First-principles data

GGA-PBE gives TiNbC2 in P4/mmm (at 1.5 GPa) a mean atomic volume of 10.7 Å^3/atom. GGA-PBE predicts that ordered Na2S0.5Se0.5 in Amm2, #38 has a frequency of the lowest Γ-point optical mode (negative values denote imaginary frequencies) of -75.60 1/cm.